[PBEsol] Ta2Nb2VN5 (C2/m), at 3 GPa: calculated electronic band gap = 0.00 eV